DFT results

[DFT-r2SCAN] Zr5TiIr6 [C2/m]: average imaginary part of the interband relative permittivity (800–2500 nm) = 34
[DFT-r2SCAN] Cu2 Hf1 Sc1 Sn2 [P3m1]: average imaginary part of the interband relative permittivity (800–2500 nm) = 18
[r²SCAN+rVV10] BaIn6Bi2 [P4/mmm]: average imaginary part of the interband relative permittivity (800–2500 nm) = 61
[DFT-r2SCAN] LaGaSi [I41md]: average imaginary part of the interband relative permittivity (800–2500 nm) = 35
[DFT-r2SCAN] Co4 In1 Ti5 [P4/mmm]: average imaginary part of the interband relative permittivity (800–2500 nm) = 27
[DFT-r2SCAN] Al2 Mn1 Ni1 Pd2 Ti2 [P-4m2]: average imaginary part of the interband relative permittivity (800–2500 nm) = 23
[r²SCAN+rVV10] Ag3 Au1 Ba2 Sb4 [P-4m2]: average imaginary part of the interband relative permittivity (800–2500 nm) = 14
[DFT-r2SCAN] Mg3 Pt1 [P6_3cm]: average imaginary part of the interband relative permittivity (800–2500 nm) = 33
[DFT-r2SCAN] Ga1 V2 Zn1 [P4/mmm]: average imaginary part of the interband relative permittivity (800–2500 nm) = 14
[DFT-r2SCAN] Au1 Cu2 Pt1 [P4/mmm]: average imaginary part of the interband relative permittivity (800–2500 nm) = 28
[DFT-r2SCAN] Mg4Ir2GeSi [P-6m2]: average imaginary part of the interband relative permittivity (800–2500 nm) = 9.5
[DFT-r2SCAN] Ir1 La2 Pd1 [P2_1/m]: average imaginary part of the interband relative permittivity (800–2500 nm) = 20
[DFT-r2SCAN] Fe2 Hf3 Ru1 [P4/mmm]: average imaginary part of the interband relative permittivity (800–2500 nm) = 33
[DFT-r2SCAN] LaHfNbN3 [P21/m]: average imaginary part of the interband relative permittivity (800–2500 nm) = 15
[DFT-r2SCAN] Ba1 Ga2 Ge2 Sr1 [P6_3/mmc]: average imaginary part of the interband relative permittivity (800–2500 nm) = 9.6
[DFT-r2SCAN] CaPd2As [Pnma]: average imaginary part of the interband relative permittivity (800–2500 nm) = 20
[DFT-r2SCAN] ThCr2Si2-type YIr2Si2: average imaginary part of the interband relative permittivity (800–2500 nm) = 23
[r²SCAN+rVV10] Al1 O8 Pt3 [R-3m]: average imaginary part of the interband relative permittivity (800–2500 nm) = 3.2
[DFT-r2SCAN] Ga1 Ge1 Ni6 [P4/mmm]: average imaginary part of the interband relative permittivity (800–2500 nm) = 66
[DFT-r2SCAN] Sr6MgZn5 [Cmmm]: average imaginary part of the interband relative permittivity (800–2500 nm) = 27
[DFT-r2SCAN] Ti4Co5In [P4/mmm]: average imaginary part of the interband relative permittivity (800–2500 nm) = 20
[DFT-r2SCAN] SrRh2Ga2 [I4/mmm]: average imaginary part of the interband relative permittivity (800–2500 nm) = 38
[DFT-r2SCAN] Al1 Cr7 Ta3 V1 [P3m1]: average imaginary part of the interband relative permittivity (800–2500 nm) = 52
[DFT-r2SCAN] Au4 Mg1 Zn3 [P4/mmm]: average imaginary part of the interband relative permittivity (800–2500 nm) = 19
[DFT-r2SCAN] Nb1 Sn2 [P6_222]: average imaginary part of the interband relative permittivity (800–2500 nm) = 22
[DFT-r2SCAN] La3 Mg4 Si4 [Immm]: average imaginary part of the interband relative permittivity (800–2500 nm) = 21
[DFT-r2SCAN] Mo4 W1 [C2/m]: average imaginary part of the interband relative permittivity (800–2500 nm) = 20
[DFT-r2SCAN] Ga1 Mg4 Sn3 [Pmm2]: average imaginary part of the interband relative permittivity (800–2500 nm) = 19
[DFT-r2SCAN] Hf2TaNbGe2 [Immm]: average imaginary part of the interband relative permittivity (800–2500 nm) = 30
[DFT-r2SCAN] Nb2 Ni2 Pd1 [P4/mbm]: average imaginary part of the interband relative permittivity (800–2500 nm) = 37
[DFT-r2SCAN] Eu2Os3B5 [C2]: average imaginary part of the interband relative permittivity (800–2500 nm) = 21
[r²SCAN+rVV10] La2 Mg1 O1 Y1 [P4/mmm]: average imaginary part of the interband relative permittivity (800–2500 nm) = 24